Simulation summary

compound & space group & theory & remark & FeSbS–FeAsS mixing energy (P21/c endmembers as reference) [meV per atom] \\
\hline
Fe$_{4}$Sb$_{3}$AsS$_{4}$ & P1 & PBE & doubtful: it includes the strain energy of another functional's geometry & 15.94 \\